First-principles data

PBEsol on rescaled r2SCAN geometries predicts that an extra O atom in amorphous TaC (in one cell, at the most stable site, with nearby atoms Ta 2.02, Ta 2.09, Ta 2.10, Ta 2.10 Å away, without zero-point energy) (remark: not checked against measurements; the glass itself settled at a site, which makes this unsure; a most stable site has a host atom moved to another place, and a lower one may have been missed; a learned potential made the glass) has an energy of solution per solute atom at the most favorable site with respect to gas-phase triplet O2 of -3.44 eV.